First-principles data

* Hf5VSb2 in I4/mcm: r2SCAN K0 113 GPa
* VCaSi₄O₁₁ in Pna2₁, #33: r2SCAN+U K0 43 GPa
* NiMgSi₂ in P2₁/m, #11: r2SCAN K0 114 GPa
* Y3Ge7 in Cmmm: r2SCAN K0 79 GPa
* Ho₃TlTe₂ in Immm, #71: r2SCAN+rVV10 K0 65 GPa
* CaLiSb in Pnma, #62: r2SCAN K0 38 GPa
* K₆OTe₂ in P3̄m1, #164: r2SCAN+rVV10 K0 20 GPa
* Zn₂Si₂SbAs₃ in C2, #5: r2SCAN K0 71 GPa
* NbTa₂Ti₂C₅ in R3m, #160: r2SCAN K0 300 GPa
* Ta₄MnC₂S₄ in R3̄m, #166: r2SCAN+rVV10 K0 96 GPa
* Sc4InTe6 in Cmcm: r2SCAN+rVV10 K0 42 GPa
* Sillén-type BaBiO2Br in Cmcm: r2SCAN+rVV10 K0 43 GPa
* SnPd₂K₂ in P3̄m1, #164: r2SCAN K0 15 GPa
* ReGe2 in C2/m: r2SCAN K0 172 GPa
* Sn₂InNa in P2₁2₁2₁, #19: r2SCAN K0 35 GPa
* Ti₄ScN₄ in I4/m, #87: r2SCAN K0 226 GPa
* Zr₂Si in I4/mcm, #140: r2SCAN K0 132 GPa
* Pd3Sb2S2 in C2/m: r2SCAN K0 65 GPa
* Ir₂LaB₂C in I4/mmm, #139: r2SCAN K0 227 GPa
* AlGa₁₀ZnZr₄ in P4mm, #99: PBEsol K0 109 GPa
* Al₂Pd₃Hf₃ in P6₃/mcm, #193: r2SCAN K0 152 GPa
* K₂Te₂O₅ in P2₁/c, #14: r2SCAN K0 32 GPa
* Rh₆La₂P in Fm3̄m, #225: r2SCAN K0 159 GPa
* V₃B₄ in Immm, #71: r2SCAN K0 292 GPa
* In₂CuLi₂ in R3̄m, #166: r2SCAN K0 54 GPa
* Au₂HgGeTe₂Se₂ in C2, #5: r2SCAN+rVV10 K0 35 GPa
* Ta4FeSi in P4/mcc: r2SCAN K0 219 GPa
* RuMnCaGe₂ in I4̄m2, #119: r2SCAN K0 96 GPa
* TmMnGe in P-62m: r2SCAN K0 86 GPa
* SnCdAg₂Te₄ in I4̄, #82: r2SCAN+rVV10 K0 44 GPa
* HfTi2N3 in Immm: PBEsol K0 286 GPa
* AgCu₈ in I4/mmm, #139: r2SCAN K0 153 GPa